DFT results

HSE06 on r2SCAN geometries gives an O atom (bonded to 3 Ga at 1.84 to 1.92 Å) (the highest in coupling of 3 such) in amorphous Ga2O3 (quenched sample no. 4, free of defects) (remark: such values missed their lab check; a learned potential made the glass) a nuclear quadrupole coupling constant C_Q of ¹⁷O of 6.34 MHz.
PBEsol gives interstitial-site C at the 22° asymmetric boundary joining (10 -9 -1 7) and (5 -11 6 7) grain surfaces in Ru (hcp) (number 74 of 101 candidate sites, most stable first, ranked by a machine-learned force field, solute areal density 0.84 nm⁻²) (remark: not checked against measurements) a solute segregation energy with respect to the most stable solute site in bulk Ru (negative for attraction) of -0.24 eV.